With r2SCAN+U, we obtain for a (001)-oriented surface of α-Sr$_{2}$VO$_{4}$ (on: anion) an adsorption energy of CH3 on an anion of 1.30 eV. Calculations on a (101)-oriented surface of CuV$_{2}$O$_{6}$ (copper metavanadate) [No. 2] (on: anion) with r2SCAN+U yield an adsorption energy of CH3 on an anion of 0.49 eV. With r2SCAN+U, we obtain for a (121)-oriented surface of perovskite calcium manganate [No. 62] (on: anion) an adsorption energy of CH3 on an anion of -0.86 eV. Calculations on the (100) facet of PbCeV2O8 [I-4m2, #119] (on: anion) with r2SCAN+U yield an adsorption energy of CH3 on an anion of 0.16 eV.